reaction Ru(acac)2(CO)2* → Ru(acac)2(CO)* + CO* on Ru(0001) precovered with 1.9 acac per nm², 1.59 nm² cell, acac: acetylacetonate by harmonic transition-state theory on r2SCAN+rVV10//rev-vdW-DF2 (remark: the same calculation in rev-vdW-DF2 missed its lab check on clean surfaces' barriers; the saddle has no imaginary mode on a rigid slab; may be too fast, as any rise to the separated fragments isn't counted) → log10 k_fwd (s⁻¹) at 200 °C 3.4, log10 k_fwd (s⁻¹) at 300 °C 5.0, log10 k_fwd (s⁻¹) at 400 °C 6.1
reaction Ti(CH3NCH2)(N(CH3)2)2(Cp)* → Ti(N(CH3)2)2(Cp)* + CH3NCH2* on Si-terminated C54-TiSi2(111) by harmonic transition-state theory on optB88-vdW//rev-vdW-DF2 (remark: the same calculation in rev-vdW-DF2 missed its lab check on barriers) → log10 k_fwd (s⁻¹) at 200 °C -3.4, log10 k_fwd (s⁻¹) at 300 °C -0.6, log10 k_fwd (s⁻¹) at 400 °C 1.5, log10 kb (s⁻¹ per site, unit coverages) at 300 °C -7.0
the reaction SiHCl* → SiH* + Cl* on Ni/Si-terminated NiSi(111) by harmonic transition-state theory on optB88-vdW//rev-vdW-DF2 (remark: the same calculation in rev-vdW-DF2 missed its lab check on barriers) → log10 k_fwd (s⁻¹) at 200 °C 8.5, log10 k_fwd (s⁻¹) at 300 °C 9.1, log10 k_fwd (s⁻¹) at 400 °C 9.6, log10 kb (s⁻¹ per site, unit coverages) at 300 °C 2.0
the reaction SiHCl* → SiH* + Cl* on Mo(321) by harmonic transition-state theory on r2SCAN+rVV10//rev-vdW-DF2 (remark: the same calculation in rev-vdW-DF2 missed its lab check on barriers) → log10 k_fwd (s⁻¹) at 200 °C 11.8, log10 k_fwd (s⁻¹) at 300 °C 11.9, log10 k_fwd (s⁻¹) at 400 °C 12.0, log10 kb (s⁻¹ per site, unit coverages) at 300 °C 0.4
surface reaction O3_ads → O2_ads + O_ads on Ir(111) with 5.8 × 10¹⁴ cm⁻² of preadsorbed O, surface cell area 1.03 nm² by harmonic transition-state theory on RPBE//rev-vdW-DF2 (remark: an adsorbed state may be short-lived; it may split as it lands; no saddle was found on the path) → log10 k_fwd (s⁻¹) at 200 °C 13.0, log10 k_fwd (s⁻¹) at 300 °C 13.0, log10 k_fwd (s⁻¹) at 400 °C 13.1
TaN(10-11) surface reaction Ta(NH2)Br* → Ta(NH)Br* + H* (ε phase, N-terminated slab) by harmonic transition-state theory on r2SCAN+rVV10//rev-vdW-DF2 (remark: the same calculation in rev-vdW-DF2 missed its lab check on barriers) → log10 k_fwd (s⁻¹) at 200 °C 5.2, log10 k_fwd (s⁻¹) at 300 °C 6.6, log10 k_fwd (s⁻¹) at 400 °C 7.5, log10 kb (s⁻¹ per site, unit coverages) at 300 °C -3.6
the reaction cyclo[C(O)CCHCHCH]* → CHCHCHCCO* on Cu(111) by harmonic transition-state theory on RPBE//rev-vdW-DF2 → log10 k_fwd (s⁻¹) at 200 °C 1.1, log10 k_fwd (s⁻¹) at 300 °C 3.4, log10 k_fwd (s⁻¹) at 400 °C 5.0, log10 of the reverse rate constant in s⁻¹ at 300 °C 4.6
elementary step H2* → 2H* on Rh(111) with a Cl precoverage of 7.0 × 10¹⁴ atoms/cm², surface cell area 1.01 nm² by harmonic transition-state theory on optB88-vdW//rev-vdW-DF2 (remark: the same calculation in rev-vdW-DF2 missed its lab check on clean surfaces' barriers) → log10 k_fwd (s⁻¹) at 200 °C 7.7, log10 k_fwd (s⁻¹) at 300 °C 8.1, log10 k_fwd (s⁻¹) at 400 °C 8.4, log10 kb (s⁻¹ per site, unit coverages) at 300 °C 8.8, decadic logarithm of the reactive sticking coefficient at 300 °C in the absence of blocking by the layer -3.5
Ni(cyclo[CCHCHCHCH])(NO)* → Ni(NO)* + cyclo[CCHCHCHCH]* on the Al/Ni-terminated NiAl(110) surface by harmonic transition-state theory on RPBE//rev-vdW-DF2 (remark: the barrier may be too low, as DFT didn't follow the whole path; DFT didn't follow the whole path) → log10 k_fwd (s⁻¹) at 200 °C -3.3, log10 k_fwd (s⁻¹) at 300 °C -0.4, log10 k_fwd (s⁻¹) at 400 °C 1.6, log10 kb (s⁻¹ per site, unit coverages) at 300 °C 1.4
dissociation step Mo(CO)3(a) → Mo(CO)2(a) + CO(a) on the Si-terminated (10-11) slab of hexagonal MoSi2 by harmonic transition-state theory on r2SCAN+rVV10//rev-vdW-DF2 (remark: the same calculation in rev-vdW-DF2 missed its lab check on barriers; no saddle, and the path may rise further) → log10 k_fwd (s⁻¹) at 200 °C 8.0, log10 k_fwd (s⁻¹) at 300 °C 8.9, log10 k_fwd (s⁻¹) at 400 °C 9.6
reaction AlCpCl2* → AlCl2* + (Cp)* on Al-terminated γ-TiAl(110) by harmonic transition-state theory on r2SCAN+rVV10//rev-vdW-DF2 (remark: the same calculation in rev-vdW-DF2 missed its lab check on barriers; the slab's lower magnetic state isn't used) → log10 k_fwd (s⁻¹) at 200 °C 8.5, log10 k_fwd (s⁻¹) at 300 °C 9.3, log10 k_fwd (s⁻¹) at 400 °C 9.8, log10 kb (s⁻¹ per site, unit coverages) at 300 °C 10.0, log10 of the reactive sticking coefficient at 300 °C 0.0
the reaction CHCHCHCHC* + O* → CHCCHCHC* + OH* on Ni(111) by harmonic transition-state theory on r2SCAN+rVV10//rev-vdW-DF2 (remark: the same calculation in rev-vdW-DF2 missed its lab check on barriers; a much lower path may exist) → log₁₀(k1/s⁻¹), forward step, per site with θ = 1 for each adsorbed reactant, T = 200 °C -3.3, log₁₀(k1/s⁻¹), forward step, per site with θ = 1 for each adsorbed reactant, T = 300 °C -0.3, log₁₀(k1/s⁻¹), forward step, per site with θ = 1 for each adsorbed reactant, T = 400 °C 1.7, log10 kb (s⁻¹ per site, unit coverages) at 300 °C -1.6
reaction RuCl4* + AlCl2* → AlCl3* + RuCl3* on the Al-terminated RuAl(100) surface by harmonic transition-state theory on r2SCAN+rVV10//rev-vdW-DF2 (remark: the same calculation in rev-vdW-DF2 missed its lab check on barriers; the saddle is only one stage's, and another may be higher; DFT didn't follow the whole path) → log₁₀(k1/s⁻¹), forward step, per site with θ = 1 for each adsorbed reactant, T = 200 °C 7.7, log₁₀(k1/s⁻¹), forward step, per site with θ = 1 for each adsorbed reactant, T = 300 °C 8.5, log₁₀(k1/s⁻¹), forward step, per site with θ = 1 for each adsorbed reactant, T = 400 °C 9.0
SiHCl(a) → SiH(a) + Cl(a) on CoSi(100)-Co/Si by harmonic transition-state theory on rev-vdW-DF2 (remark: this method missed its lab check on barriers) → log10 k_fwd (s⁻¹) at 200 °C 10.9, log10 k_fwd (s⁻¹) at 300 °C 11.2, log10 k_fwd (s⁻¹) at 400 °C 11.4, log10 kb (s⁻¹ per site, unit coverages) at 300 °C 11.7